Simulation summary

| formula | space group | case | functional | remark | result |
|---|---|---|---|---|---|
| Al₂GaInN₄ | P-42m | - | DSH | - | calculated minimum direct band gap 3.503 eV |
| Cd₄MgS₄Se | R3m | biaxial ε∥ = +2.4%, (11-20) plane | PBEsol+D3 | - | volume per atom 24.7 Å3/atom |
| HfSe₆Te₂Zr₃ | P3m1 | biaxial ε∥ = -0.75%, (0001) plane | LDA | - | mean density of states in a window of roughly ±0.4 eV centred on EF 0.241 states/eV per atom |
| CuTa₂Zr₂ | I4/mmm | - | r²SCAN | - | bulk resistivity at room temperature 40.8 uOhm cm |
| As₂CaMgNa₂ | P-4m2 | - | N12 | - | calculated energy band gap 0.76 eV |
| LuMo₅ | P4/mmm | uniaxial [100] strain of +1% | PET-OMAD-S (machine-learned potential) | - | ΔE vs. the undeformed cell 1.277 meV/atom; uniaxial stress (+ tensile, − compressive) 2.435 GPa |
| Ge₅N₈Sn | F-43m | biaxial ε∥ = -0.8%, (001) plane | HSE06 | - | calculated energy band gap 3.12 eV |
| TiSnS2Te2 | P3m1 | on the lattice of ZrSnS2Te2 | r2SCAN+D3(BJ) | without LO-TO splitting | highest phonon wavenumber at q = 0 (without LO–TO splitting) 301 cm⁻¹ |
| YInO₃ (yttrium indium oxide) | Pnma | biaxial ε∥ = +1.5%, (001) plane | r²SCAN | - | softest optical mode frequency at q = 0 (negative if unstable) 63.34 cm⁻¹ |
| BaGaSi | P-6m2 | - | r2SCAN+D3(BJ) | - | volume per atom 26.3 Å3/atom |
| BrSe₂ | C2/m | using the Se₂Cl cell parameters | r2SCAN+D3(BJ) | - | ⟨dNN⟩ 2.546 Å; average nearest-neighbor distance at the 2-coordinate Br site 2.711 Å |
| N₄Si₂SrZn | I-4 | - | rMGGAC | - | calculated minimum direct band gap 2.667 eV |
| C₄Mo₂SiZr | P3m1 | (10-10) biaxial strain, ε∥ = +1%, ε⊥ = 0 | r2SCAN-L | - | calculated energy band gap 0.00 eV |
| CGe₂Si₅ | P3m1 | shear strain of +2.25% between the [11-20] and [1-100] directions | MACE-MPA-0 (machine-learned potential) | without LO-TO splitting | highest phonon wavenumber at q = 0 (without LO–TO splitting) 474 cm⁻¹ |
| Ag₂HgO₄ | I4₁/a | - | r²SCAN | doubtful: two programs disagree under PBEsol | hole conductivity effective mass (directional harmonic mean) 2.637 m₀ |
| Co4Ni2Pt3 | C2/m | - | optB86b-vdW | doubtful: it includes the strain energy of another functional's geometry | formation enthalpy 0.01 eV atom⁻¹ |